Calculated properties

α-cristobalite SiO2(101) with 4.9 single silanols per nm², band of the O-H stretch of weakly hydrogen-bonded OH bonded to Si (the higher in wavenumber of 2 such; 2 modes per cell) at the reacting site before the step O-SiMe3* + AlCl3 → O-AlCl2* + SiMe3Cl (earlier: SiMe3(NMe2) binds at O-H and loses NMe2 as HNMe2), 1.6 nm² cell by r2SCAN+rVV10 (remark: such values missed their lab check in r2SCAN+rVV10) -> intensity-weighted average harmonic wavenumber 3751 cm-1, harmonic freq. (deuterated, H → D) 2732 cm-1